Relaxed structures from a DFT study of CO adsorbed on Si-terminated tetragonal WSi2(112) precovered with 12.9 O per nm²

They can include metastable forms and reference structures, such as a clean host or a free molecule. Learned potentials proposed many of the starting structures, and made any amorphous part.

A slab (CO17Si60W24), relaxed in rev-vdW-DF2 with the first 48 atoms held:
102
Lattice="12.8777 0 0 -3.2607 9.6582 0 0 0 22.5" pbc="T T F"
Si 3.079 3.092 6
Si 9.518 3.092 6
Si -0.154 6.311 6
Si 6.285 6.311 6
Si 3.051 9.531 6
Si 9.49 9.531 6
Si 5.51 2.3 6.67
Si 11.949 2.3 6.67
Si 2.276 5.519 6.67
Si 8.715 5.519 6.67
Si -0.957 8.739 6.67
Si 5.482 8.739 6.67
W 1.479 1.485 7.322
W 7.918 1.485 7.322
W 4.685 4.705 7.322
W 11.124 4.705 7.322
W 1.451 7.924 7.322
W 7.89 7.924 7.322
Si 3.887 0.671 7.973
Si 10.326 0.671 7.973
Si 0.654 3.89 7.973
Si 7.093 3.89 7.973
Si 3.86 7.109 7.973
Si 10.299 7.109 7.973
Si 3.085 3.098 8.643
Si 9.524 3.098 8.643
Si -0.148 6.317 8.643
Si 6.29 6.317 8.643
Si 3.057 9.537 8.643
Si 9.496 9.537 8.643
W 5.493 2.283 9.294
W 11.932 2.283 9.294
W 2.26 5.503 9.294
W 8.699 5.503 9.294
W -0.973 8.722 9.294
W 5.465 8.722 9.294
Si 1.462 1.468 9.946
Si 7.901 1.468 9.946
Si 4.668 4.688 9.946
Si 11.107 4.688 9.946
Si 1.435 7.907 9.946
Si 7.874 7.907 9.946
Si 3.893 0.676 10.616
Si 10.332 0.676 10.616
Si 0.66 3.896 10.616
Si 7.099 3.896 10.616
Si 3.866 7.115 10.616
Si 10.304 7.115 10.616
W 3.108 3.129 11.245
W 9.521 3.072 11.195
W -0.166 6.333 11.185
W 6.284 6.323 11.222
W 3.07 9.514 11.184
W 9.492 9.543 11.232
Si 5.521 2.288 12.035
Si 2.13 5.483 11.99
Si 8.717 5.562 12.045
Si 5.378 8.628 12.037
Si 11.838 2.181 12.148
Si -0.978 8.852 12.078
Si 8.008 1.493 12.544
Si 4.909 4.638 12.491
Si 11.171 4.774 12.541
Si 1.568 7.95 12.552
Si 8.058 7.956 12.591
Si 1.678 1.61 12.682
W 0.525 3.876 13.146
W 7.242 3.856 13.15
W 4.058 0.652 13.211
W 10.435 7.166 13.171
W 10.22 0.528 13.296
W 3.783 6.933 13.272
O 6.048 0.616 14.474
O 9.192 3.891 14.477
O -0.419 7.017 14.505
Si 5.465 8.484 14.569
Si -0.588 2.196 14.695
O 3.18 5.791 14.704
Si 6.969 5.639 14.798
O 5.934 6.907 14.935
Si 6.702 2.179 15.004
Si 9.546 2.295 14.994
Si 2.032 4.576 15.04
Si 9.713 5.498 14.958
Si 0.219 8.546 15.017
Si 2.992 8.684 15.008
Si -2.421 9.012 14.976
Si 3.933 2.271 15.145
Si -0.348 5.389 15.063
C 7.48 9.428 15.062
O 0.292 0.879 15.236
O 11.022 2.478 15.776
O 2.951 3.397 15.78
O 8.284 5.932 15.75
O 4.432 8.827 15.844
O 8.126 1.999 15.863
O 11.066 5.275 15.886
O 1.631 8.326 15.889
O 5.362 2.521 15.95
O -1.09 8.98 15.964
O 0.944 5.274 16.116
O 7.785 8.984 16.111

A slab (O16Si60W24), relaxed in rev-vdW-DF2 with the first 48 atoms held:
100
Lattice="12.8777 0 0 -3.2607 9.6582 0 0 0 22.5" pbc="T T F"
Si 3.079 3.092 6
Si 9.518 3.092 6
Si -0.154 6.311 6
Si 6.285 6.311 6
Si 3.051 9.531 6
Si 9.49 9.531 6
Si 5.51 2.3 6.67
Si 11.949 2.3 6.67
Si 2.276 5.519 6.67
Si 8.715 5.519 6.67
Si -0.957 8.739 6.67
Si 5.482 8.739 6.67
W 1.479 1.485 7.322
W 7.918 1.485 7.322
W 4.685 4.705 7.322
W 11.124 4.705 7.322
W 1.451 7.924 7.322
W 7.89 7.924 7.322
Si 3.887 0.671 7.973
Si 10.326 0.671 7.973
Si 0.654 3.89 7.973
Si 7.093 3.89 7.973
Si 3.86 7.109 7.973
Si 10.299 7.109 7.973
Si 3.085 3.098 8.643
Si 9.524 3.098 8.643
Si -0.148 6.317 8.643
Si 6.29 6.317 8.643
Si 3.057 9.537 8.643
Si 9.496 9.537 8.643
W 5.493 2.283 9.294
W 11.932 2.283 9.294
W 2.26 5.503 9.294
W 8.699 5.503 9.294
W -0.973 8.722 9.294
W 5.465 8.722 9.294
Si 1.462 1.468 9.946
Si 7.901 1.468 9.946
Si 4.668 4.688 9.946
Si 11.107 4.688 9.946
Si 1.435 7.907 9.946
Si 7.874 7.907 9.946
Si 3.893 0.676 10.616
Si 10.332 0.676 10.616
Si 0.66 3.896 10.616
Si 7.099 3.896 10.616
Si 3.866 7.115 10.616
Si 10.304 7.115 10.616
W 9.522 3.08 11.187
W -0.159 6.326 11.188
W 6.277 6.325 11.226
W 3.068 9.523 11.186
W 9.497 9.536 11.219
W 3.101 3.121 11.252
Si 5.53 2.301 12.017
Si 2.141 5.479 12.034
Si 8.701 5.562 12.021
Si 11.851 2.213 12.069
Si 5.378 8.66 12.096
Si -0.967 8.819 12.052
Si 8.056 1.484 12.545
Si 4.896 4.648 12.499
Si 11.177 4.749 12.534
Si 8.025 7.949 12.586
Si 1.573 7.955 12.552
Si 1.644 1.591 12.663
W 7.24 3.853 13.143
W 10.411 7.118 13.127
W 10.312 0.551 13.249
W 4.041 0.68 13.18
W 0.514 3.868 13.188
W 3.788 6.962 13.283
O 6.004 0.634 14.452
O 9.15 3.866 14.48
O -0.52 7.088 14.558
Si -0.73 2.257 14.701
O 3.183 5.835 14.743
Si 5.621 8.602 14.707
Si -2.709 8.95 14.72
O 12.305 0.532 14.832
Si 6.932 5.662 14.768
Si 9.682 5.466 14.93
O 5.89 6.931 14.938
Si 6.659 2.184 14.985
Si 9.49 2.247 14.992
Si 0.07 8.667 14.957
Si 2.918 8.697 14.991
Si 3.896 2.316 15.109
Si 2.02 4.643 15.057
Si -0.375 5.448 15.073
O 8.259 5.958 15.711
O -1.387 9.233 15.686
O 10.926 2.489 15.835
O 2.914 3.427 15.776
O 1.489 8.431 15.849
O 4.369 8.822 15.82
O 8.066 1.979 15.861
O 5.32 2.547 15.925
O 11.03 5.286 15.878
O 0.922 5.344 16.123
